First-principles data

Formula	Space group	Case	Method	Calculated band gap [eV]
ScNb	P-6m2	(11-20) surface, film thickness 4.6 Å	DFT-PBE	0.00
Ca<sub>2</sub>AgGa	Amm2	(010) surface, film thickness 8.2 Å	DFT-PBEsol	0.00
AlBN<sub>2</sub>	Pmc2<sub>1</sub>	-	HSE06@PBE	5.55
Al5PAs4	R3m	-	HSEsol	2.03